- PdSeS (P2$_{1}$/c), +2% strain applied along the [001] axis: rev-vdW-DF2 length of lattice vector a 5.783 Å, b-axis lattice constant 7.147 Å, c lattice constant 5.766 Å, density 6.061 g/cm^3, mean NN distance 2.303 Å, minimum first-shell coordination distance d$_{min}$ of S 2.112 Å
- NaF (F$\bar{4}$3m): DFT (LDA) bulk modulus B 42 GPa [expt.: NaF (Fm-3m): bulk modulus = 46.4 GPa (300 K, Birch equation fit, diamond anvil X-ray diffraction)]
- A15 Ti$_{3}$Au, under biaxial strain of +1.6% in the (001) plane, other dimensions fixed: DFT-PBEsol softest optical mode frequency at q = 0 (negative if unstable) 101.7 cm^-1
- CdFe2O4 (I41/amd): PBE+U volume 12.3 Å^3/atom
- LuAsO4 (I41/amd): r2SCAN+rVV10 (remark: doubtful: it includes the strain energy of another functional's geometry) E$_{form}$ -2.73 eV per atom
- Sr$_{3}$Te$_{2}$O$_{9}$ (R$\bar{3}$c): DFT (LDA) volume 12.9 Å^3/atom
- Ca$_{2}$SnPBr$_{3}$ (P4/mmm), -0.75% strain applied along the [100] axis: SevenNet-l3i5 (machine-learned potential) strain energy per atom 0.364 meV atom⁻¹, σ$_{uniaxial}$ (tensile > 0) -0.534 GPa
- tetragonal ZrO$_{2}$, -0.5% strain applied along the [110] axis: DFT-PBE softest optical mode frequency at q = 0 (negative if unstable) 75.51 cm^-1